r2SCAN+rVV10 predicts that Ti4SiC5 in R3m has an electronic density of states near the Fermi level (within about 0.2 eV) of 0.582 states/eV per atom.
PBEsol gives Co3PtGe4 in C2/m (at the lattice parameters of Co3NiGe4) an electronic density of states near the Fermi level (within about 0.2 eV) of 0.458 states/eV per atom, an arithmetic mean of the Voigt and Reuss shear moduli of 91.62 GPa, a Young's modulus (Voigt–Reuss–Hill average) of 241.5 GPa, a Poisson's ratio (Voigt–Reuss–Hill average) of 0.318, a vL (polycrystal) of 5.672 km s⁻¹ and a polycrystalline transverse sound velocity of 2.930 km s⁻¹.
SG4 gives RuSn8 in P-62m an electronic density of states near the Fermi level (within about 0.2 eV) of 0.529 states/eV per atom.
PBEsol gives TiBiO3 in Pm-3m an electronic density of states near the Fermi level (within about 0.2 eV) of 0.451 states/eV per atom.
TM gives TiSe in Pnma (ε = +1.6% along [001], all other strain components zero) an electronic density of states near the Fermi level (within about 0.2 eV) of 0.569 states/eV per atom.
HSE03 gives KCu4S3 in P4/mmm (-1% biaxial strain in the (001) plane) an electronic density of states near the Fermi level (within about 0.2 eV) of 0.382 states/eV per atom.
PBEsol predicts that FeTi2Ge2 in P4/mbm has an electronic density of states near the Fermi level (within about 0.2 eV) of 0.619 states/eV per atom, a spin polarisation near the Fermi level of -0.28 %, a largest on-site spin moment of 1.244 Bohr magnetons, a MAE per atom (> 0 for easy axis) of -0.004 meV atom⁻¹, a magnetocrystalline anisotropy energy per unit volume (positive values favor an easy axis) of -0.048 MJ/m³ and an orbital magnetic moment μL of the most magnetic species of 0.028 Bohr magnetons.
HSE06 predicts that Mo2NbGe2 in P4/mbm (remark: doubtful) has an electronic density of states near the Fermi level (within about 0.2 eV) of 0.636 states/eV per atom.
LDA gives Cu7Sn3 in C2/m an electronic density of states near the Fermi level (within about 0.2 eV) of 0.299 states/eV per atom.
LDA gives PdSnBiSb in Pm (at the lattice parameters of NiSnBiSb) an electronic density of states near the Fermi level (within about 0.2 eV) of 0.464 states/eV per atom.
r2SCAN+SOC predicts that A15 Nb3Sn in Pm-3n (-3% biaxial strain in the (110) plane, other dimensions held) (remark: doubtful: the cells may differ in a second way, such as a distortion that only some of them made, so their differences needn't come from the stated change) has an electronic density of states near the Fermi level (within about 0.2 eV) of 1.188 states/eV per atom.
AM05 gives InTe in Fm-3m (-1.2% uniaxial strain along [111]) an electronic density of states near the Fermi level (within about 0.2 eV) of 0.470 states/eV per atom, a mean Fermi velocity ⟨vF⟩ of 9.845 10⁵ m/s, a strain energy of 0.457 meV atom⁻¹ and a tension-positive uniaxial stress of -0.450 GPa.
LDA predicts that V5Ir4Pd in P4/mmm has an electronic density of states near the Fermi level (within about 0.2 eV) of 1.094 states/eV per atom.
HSE06 gives TiNi3Au2 in Cmmm (at the lattice parameters of TiPd3Au2) an electronic density of states near the Fermi level (within about 0.2 eV) of 0.370 states/eV per atom.
r2SCAN+rVV10 predicts that V2CrFe in Fm-3m (remark: doubtful: a missing or small moment may come from starting with too little spin, or none) has an electronic density of states near the Fermi level (within about 0.2 eV) of 0.350 states/eV per atom and a mean Fermi velocity ⟨vF⟩ of 3.311 10⁵ m/s.
r2SCAN gives VFeCoGa in F-43m (-0.8% uniaxial strain along [001]) (remark: doubtful) an electronic density of states near the Fermi level (within about 0.2 eV) of 0.608 states/eV per atom, a mean Fermi velocity ⟨vF⟩ of 2.040 10⁵ m/s, a spin polarisation near the Fermi level of 60.67 %, a largest on-site spin moment of 1.114 Bohr magnetons, a strain energy of 0.277 meV atom⁻¹ and a tension-positive uniaxial stress of -0.706 GPa.